Computed values

Q: What does PBEsol+SOC give for L21 AlCrNi₂?
A: The calculated bandgap energy is 0.0 eV.

Task: estimate the HSE result for Sr2InBi5 in Cmmm.
Answer: calculated bandgap energy 0.0 eV

Q: What does PBEsol+D3(BJ) give for ordered HgS₀.₅Te₀.₅ in I4̄2d?
A: The calculated bandgap energy is 0.0 eV.

Task: estimate the HSE result for Ti2MnPt2CuMg2 in P-4m2.
Answer: calculated bandgap energy 0.0 eV

Q: What does HSE give for Cu2ZnSiS4 in Pc (-1.5% uniaxial strain along [100])?
A: The calculated bandgap energy is 3.2 eV.
Experiment gives unstrained Cu2ZnSiS4 (α, orthorhombic) a band gap of 3.04 eV.

Q: What does HSE give for MnS₂Te in R3̄m?
A: The calculated bandgap energy is 0.0 eV.

Task: estimate the HLE17 result for SSb₂Te₂ in P2/m (+2% uniaxial strain along [010], other dimensions held).
Answer: calculated bandgap energy 0.5 eV

Task: estimate the DD-RSH-CAM result for CdPbSe₂ in I4̄2d.
Answer: calculated bandgap energy 2.1 eV

Q: What does HSE give for RuTa₂ in C2/m (-1.2% uniaxial strain along [100])?
A: The calculated bandgap energy is 0.0 eV.

Q: What does DSH give for 1T-platinum disulphide (+3% biaxial strain in the (10-10) plane, other dimensions held)?
A: The calculated bandgap energy is 1.2 eV.
Experimentally, unstrained PtS2 (P-3m1) has a band gap of 0.95 eV (layer-type structure).

Task: estimate the HSE result for HfSe₆Ti₂ in C2/m (-2.4% biaxial strain in the (001) plane) (remark: doubtful).
Answer: calculated bandgap energy 0.4 eV

Task: estimate the N12-SX result for In3Ga3PSb5 in Pmm2 (-1.2% biaxial strain in the (001) plane).
Answer: calculated bandgap energy 0.0 eV

Task: estimate the HSE result for Pt₄S in P4̄2₁c.
Answer: calculated bandgap energy 0.0 eV

Q: What does WC give for ordered NiS₀.₅Se₀.₅ in Cmmm?
A: The calculated bandgap energy is 0.0 eV.

Q: What does WC give for AgAl₂AuO₄ in P6̄m2?
A: The calculated bandgap energy is 0.5 eV.

Q: What does HSE06@PBE give for CaMgMo2N6 in P1 (-1% biaxial strain in the (010) plane)?
A: The calculated bandgap energy is 1.1 eV.

Task: estimate the HSE result for Br₄I₂K₂Te in C2/m.
Answer: calculated bandgap energy 2.6 eV

Task: estimate the PBEsol+D3 result for As₂TeZn in R3m.
Answer: calculated bandgap energy 0.5 eV

Task: estimate the WC result for BaO₆PbTa₂ in P4/mmm (+2% biaxial strain in the (001) plane, other dimensions held).
Answer: calculated bandgap energy 0.0 eV

Q: What does r2SCAN+D3(BJ) give for C₈H₉NSe in P1̄?
A: The calculated bandgap energy is 2.2 eV.

Q: What does HSE give for AsCdPSi in I2₁2₁2₁?
A: The calculated bandgap energy is 1.9 eV.

Q: What does r²SCAN give for HfAu5Zn4 in P4/mmm (+2% biaxial strain in the (001) plane, other dimensions held)?
A: The calculated bandgap energy is 0.0 eV.

Q: What does HSE give for Cr₄TaW₄ in I4/mmm?
A: The calculated bandgap energy is 0.0 eV.

Task: estimate the v2-sregTM result for Mn2Ga3 in P-3m1 (-3.6% biaxial strain in the (0001) plane, other dimensions held).
Answer: calculated bandgap energy 0.0 eV